| formula | space group | case | method | remark | result |
|---|---|---|---|---|---|
| a-Si3N4 with an areal density of 4.3 per nm² for NH2 and 4.3 per nm² for NH | - | butyltrihydroxysilane adsorbed, A = 1.16 nm², P = 10 Pa | transition-state theory on rev-vdW-DF2//r2SCAN+rVV10 | not checked against measurements; one patch of a glass that a learned potential made; the slab has a lower form | lg θ_eq for molecular adsorption at 250 °C, with no reactions considered -4.1 |
| amorphous phase of In-Ga-Zn-O with 1:3:2 cation stoichiometry | - | O atom (of a hydroxyl; neighbours Ga at 1.85 Å (which has 4 O), Zn at 2.00 Å (3 O); H at 0.983 Å; 0.98 Å from the defect) at interstitial H (charge -1; as a hydroxyl; nearest metals Ga at 2.5 Å, Zn at 2.5 Å, Ga at 2.6 Å, In at 3.0 Å and Zn at 3.4 Å) | HSE06 on r2SCAN geometries | such values missed their lab check; a learned potential made the glass; metals trap two of the electrons, and in HSE06 such forms are almost never as stable as charge +1 | ¹⁷O quadrupolar coupling constant C_Q -6.33 MHz; EFG asymmetry parameter η 0.86 |
| amorphous phase of In-Ga-Zn-O with 5:1:6 cation stoichiometry | - | O atom (bonded to 1 In and 3 Zn; 3.97 Å from the defect) at an O vacancy holding two H (charge +2; as one H on metal and a hydroxyl; the missing O was bonded to 2 In and 1 Ga; nearest metals Ga at 1.7 Å, In at 2.1 Å, Zn at 3.2 Å, In at 3.3 Å and Zn at 3.4 Å) | LAK on r2SCAN geometries | such values missed their lab check; a learned potential made the glass | ¹⁷O quadrupolar coupling constant C_Q -1.60 MHz |
| Si0.5Ge0.5(100)-(2×1), with one Cl on each dimer atom | - | SiH2Cl2 adsorbed, 1.22 nm² cell, gas at 10 Pa | transition-state theory on ωB97M-V//r2SCAN+rVV10 | not checked against measurements; one random arrangement of the alloy | lg θ_eq for molecular adsorption at 250 °C, with no reactions considered -9.5 |
| IrAl | Pm-3m | Cl trapped at a vacancy of Al | r2SCAN+rVV10 on rescaled r2SCAN geometries | not checked against measurements; the real crystal is probably full of vacancies, unlike this ideal one; the small cell strains the interstitial, raising its energy | log10 of the vacancy-to-host-atom ratio at which half of the chlorine is trapped at 100 °C -56.3; log10 of the vacancy-to-host-atom ratio at which half of the chlorine is trapped at 400 °C -31.3; log10 of the vacancy-to-host-atom ratio at which half of the chlorine is trapped at 800 °C -19.7 |
| tin impurity at the CSL Σ3 (112)[1-10] symmetric tilt boundary in face-centred cubic rhodium | - | one solute per 0.71 nm² of boundary area | r2SCAN | only its sign was checked against measurements | Rice-Wang ΔW_sep per solute, no solute migration to a better surface site after cleavage (< 0 embrittling) -0.62 eV; change in ideal work of separation per area, solute remaining where cleavage leaves it -0.14 J m⁻² |
| ZrN (zirconium nitride) | Fm-3m | free-standing 0.63 nm diameter [100] nanowire, 12 atoms per unit cell, composition Zr6N6, T = 300 K, transport along the wire axis | PBEsol on rescaled r2SCAN geometries | not checked against measurements | G_ball 4.00 G₀; ballistic conductance normalised to cross-sectional area 0.997 ×10¹⁵ S/m²; ballistic conductance per unit area relative to bulk 0.941; conductivity relative to bulk at the same constant relaxation time 0.719 |
| AlCl3 on 1 ML OH-capped Si(111) (one OH atop each top Si) | - | undissociated, 0.87 molecules/nm² | HSE06-D3//r2SCAN+rVV10 | not checked against measurements; an idealized termination; counts from the monomer, though the vapour can be largely dimers | adsorption energy (negative if bound) -1.99 eV |
| the reaction SiHCl3* → SiHCl2* + Cl* on Si-terminated NbSi2(10-12) | - | - | harmonic transition-state theory on optB88-vdW//rev-vdW-DF2 | the same calculation in rev-vdW-DF2 missed its lab check on barriers; the path may rise further; only an estimate, as no saddle converged | log10 k_f(200 °C) in s⁻¹ 10.7; log10 k_f(300 °C) in s⁻¹ 10.9; log10 k_f(400 °C) in s⁻¹ 11.1; log10 of the site-normalized backward rate constant in s⁻¹ at unit coverages, 300 °C 3.1; log10 of the reaction probability per gas-surface collision at 300 °C -1.0 |
| OH on the (110) surface of molybdenum precovered with 8.0 oxygen atoms per nm² | - | in-plane cell area 1.12 nm² | rev-vdW-DF2 | - | nearest-neighbour O_ads–Mo_surf distance 2.12 Å; O–H bond distance in the adsorbate 0.98 Å |
| the gas-phase dissociative electron attachment e⁻ + Ge(NH2) → Ge⁻ + NH2 | - | - | CCSD(T)//ωB97X-D3(BJ) | not checked against measurements | thermodynamic threshold (T = 0 K) 2.34 eV |
| monoclinic gallium oxide | - | Zn(Ga) defect, charge 0, spin 1/2, on the Ga site with 4 O at a mean 1.84 Å, about Cs symmetry, nucleus: Ga with 6 O at 1.93 to 2.14 Å, 4.7 Å from the atom with the most spin, mean of 2 alike | HSE06 | - | ⁶⁹Ga quadrupolar coupling constant C_Q 13.0 MHz; EFG asymmetry parameter η 0.11; net spin within the atom's Voronoi cell 0.000 electrons |
| InGaZnO4 (amorphous, low density, 4.75 g/cm³) | - | Zn atom (bonded to 4 O at 1.93 to 2.05 Å), non-defective cell, melt-quench realization 1 | LAK on r2SCAN geometries | such values missed their lab check; a learned potential made the glass | C_Q(⁶⁷Zn) -16.1 MHz |
| the gas-phase ion-pair formation e⁻ + Rh(iPr-amd)(CO)2 → Rh(iPr-amd)(CO)⁻ + CO⁺ + e⁻ | - | iPr-amd: N,N'-diisopropylacetamidinato | r2SCAN-D4//ωB97X-D3(BJ) | not checked against measurements | thermodynamic threshold (T = 0 K) 15.02 eV |
| bromine–mercury neutral-atom pair in isolation | - | lowest-energy state found, classical scattering from the repulsive branch, as a function of c.m. collision energy | scalar-relativistic MP2 | not checked against measurements | cross section for momentum transfer at an energy of 100 eV 5.10 Å²; cross section for momentum transfer at an energy of 300 eV 3.32 Å²; cross section for momentum transfer at an energy of 1000 eV 1.90 Å²; cross section for momentum transfer at an energy of 3000 eV 1.04 Å² |
| methylated a-SiO2 representing SiOCH, with surface densities of 2.8 nm⁻² for Si-CH3 and 1.4 nm⁻² for OH | - | reaction O-H* + Ta(NtBu)(NMe2)3 → O-Ta(NtBu)(NMe2)2* + HNMe2 (Ta(NtBu)(NMe2)3 = (tert-butylimido)tris(dimethylamido)tantalum) at a full inhibitor layer of (dimethylamino)trimethylsilane (bound by SiMe3(NMe2) + H* → SiC3H9* + C2H7N; 0.7 per nm²), A = 1.45 nm² per cell | optB88-vdW//r2SCAN+rVV10 | not checked against measurements; one patch of a glass that a learned potential made; the slab may have a lower form | E_TS relative to the separated reactants -0.68 eV; transition-state energy relative to the adsorbed state 0.61 eV; reaction energy with the products still adsorbed, referenced to the separated reactants -1.70 eV; energy of the separated products relative to the separated reactants -1.00 eV |